Computed values

Formula, Case, Theory, Remark, Result
an extra Nb atom in amorphous Ru46W28N26, "relaxed from the largest voids, mean over sites", r²SCAN, a learned potential made the glass, Bader charge of Nb (at the easiest hop's saddle) 1.60 e; Bader volume of Nb (at the easiest hop's saddle) 12.3 Å³; magnetic moment of Nb (at the easiest hop's saddle) 0 μB; distance from Nb to its nearest atom (at the easiest hop's saddle) 2.03 Å
hydroxylated (-111) surface of monoclinic HfO2 with 2.3 terminal and 2.3 bridging OH groups per nm², "Nb atom (bonded to 5 Cl, and to O of the surface) of intact adsorbed NbCl5, surface concentration Γ = 0.76 nm⁻²", r2SCAN on r2SCAN+rVV10 geometries, "a bond of the surface opens; less sure, as electrons probably drifted into a level that the hole pulls down", "Bader charge of Nb (with the core hole, counting its charge) 2.24 e; adsorbate's gain of Bader electrons with the core hole (which overstates the charge transfer) 0.46"